Calculated properties

Q: What does r2SCAN give for Cs4TlCl5 in I4?
A: The mean electronic relative permittivity is 2.559, the long-wavelength refractive index (mean over directions) is 1.600 and the birefringence (extraordinary less ordinary index) is -0.001.

Task: estimate the SOGGA result for chalcopyrite-type BeSiP2 (remark: doubtful).
Answer: mean electronic relative permittivity 9.823 and long-wavelength refractive index (mean over directions) 3.134

Task: estimate the r2SCAN result for tetragonal AgBS2 in I-42d.
Answer: mean electronic relative permittivity 7.037, long-wavelength refractive index (mean over directions) 2.653 and birefringence (extraordinary less ordinary index) -0.121

Q: What does PBEsol give for NaAuF2 in R-3m?
A: The mean electronic relative permittivity is 4.284 and the long-wavelength refractive index (mean over directions) is 2.070.

Task: estimate the EV93 result for anti-K2NiF4-type Ca4Bi2O ([100]–[001] shear strain: +4.5%) (remark: doubtful).
Answer: mean electronic relative permittivity 11.47 and long-wavelength refractive index (mean over directions) 3.386

Task: estimate the PBEsol result for trigonal Ga4Al2As3P3 in P3m1 (remark: doubtful).
Answer: mean electronic relative permittivity 10.60, mean lattice thermal conductivity at 300 K 33.18 W/(m K), lattice thermal conductivity across the c axis at 300 K 38.85 W/(m K), lattice thermal conductivity along the c axis at 300 K 21.84 W/(m K), mean lattice thermal conductivity at 300 K with a single isotope of each element 33.89 W/(m K) and long-wavelength refractive index (mean over directions) 3.256

Q: What does PBEsol give for trigonal GaAl5PAs5 in P3m1 (ε_biax = +2.4% in the (0001) plane, all other strains zero) (remark: doubtful)?
A: The mean electronic relative permittivity is 10.18 and the long-wavelength refractive index (mean over directions) is 3.191.

Task: estimate the r2SCAN result for monoclinic Cu2B2STe2Se in C2 (remark: doubtful).
Answer: mean electronic relative permittivity 9.838 and long-wavelength refractive index (mean over directions) 3.136

Task: estimate the PBEsol result for tetragonal silver thiogallate (under uniaxial strain of +1.5% in the [001] direction, other dimensions fixed) (remark: doubtful).
Answer: mean electronic relative permittivity 7.652 and long-wavelength refractive index (mean over directions) 2.766
In experiments on unstrained AgGaS2 (chalcopyrite, I-42d), the electronic permittivity is 5.7 and the refractive index is 2.32.

Q: What does r2SCAN+D3(BJ) give for CdGaAlSTeSe2 in P1?
A: The mean electronic relative permittivity is 6.149 and the long-wavelength refractive index (mean over directions) is 2.480.

Task: estimate the r2SCAN result for orthorhombic titanium orthosilicate in Cmmm.
Answer: mean electronic relative permittivity 5.147 and long-wavelength refractive index (mean over directions) 2.269

Task: estimate the PBEsol result for rhombohedral ScZn2SbO6 in R3.
Answer: mean electronic relative permittivity 4.706, long-wavelength refractive index (mean over directions) 2.169 and birefringence (extraordinary less ordinary index) -0.035

Q: What does LDA give for tetragonal cadmium gallate in P-42m (ε_biax = +2.4% in the (001) plane, all other strains zero) (remark: doubtful)?
A: The mean electronic relative permittivity is 4.104 and the long-wavelength refractive index (mean over directions) is 2.026.

Q: What does PBEsol give for Rb2Sb2STe3 in P1 (remark: doubtful)?
A: The mean electronic relative permittivity is 8.518 and the long-wavelength refractive index (mean over directions) is 2.919.

Q: What does r2SCAN give for monoclinic lead metatantalate in C2/m?
A: The mean electronic relative permittivity is 4.446 and the long-wavelength refractive index (mean over directions) is 2.109.

Q: What does PBEsol give for trigonal In5AlP6 in P3m1 (remark: doubtful)?
A: The mean electronic relative permittivity is 10.31, the mean lattice thermal conductivity at 300 K is 31.64 W/(m K), the lattice thermal conductivity across the c axis at 300 K is 35.70 W/(m K), the lattice thermal conductivity along the c axis at 300 K is 23.53 W/(m K), the mean lattice thermal conductivity at 300 K with a single isotope of each element is 31.79 W/(m K) and the long-wavelength refractive index (mean over directions) is 3.211.

Q: What does r2SCAN+D3(BJ) give for Rb2CuAuO4 in Amm2?
A: The mean electronic relative permittivity is 3.506 and the long-wavelength refractive index (mean over directions) is 1.872.

Task: estimate the PBEsol result for cubic CsNa2As in Fm-3m (remark: doubtful).
Answer: mean electronic relative permittivity 9.846 and long-wavelength refractive index (mean over directions) 3.138

Q: What does PBEsol give for LiAuCl2 in I-42d (on the lattice of LiAgCl2) (remark: doubtful)?
A: The mean electronic relative permittivity is 4.018 and the long-wavelength refractive index (mean over directions) is 2.005.

Task: estimate the AK13 result for monoclinic Na2ScAsS4 in P2/m.
Answer: mean electronic relative permittivity 6.444 and long-wavelength refractive index (mean over directions) 2.538

Task: estimate the EV93 result for monoclinic Ga4TeSe2S in Pm.
Answer: mean electronic relative permittivity 6.875 and long-wavelength refractive index (mean over directions) 2.622

Q: What does PBEsol give for tetragonal Sr2CaBN3 in P4/mmm (remark: doubtful)?
A: The mean electronic relative permittivity is 5.955 and the long-wavelength refractive index (mean over directions) is 2.440.

Q: What does PBEsol give for wurtzite-stannite MgCu2SiSe4 ([010]–[100] shear strain: +2.25%) (remark: doubtful)?
A: The mean electronic relative permittivity is 8.409 and the long-wavelength refractive index (mean over directions) is 2.900.

Q: What does r2SCAN give for monoclinic Y2ScAg3O6 in C2/m?
A: The mean electronic relative permittivity is 4.858 and the long-wavelength refractive index (mean over directions) is 2.204.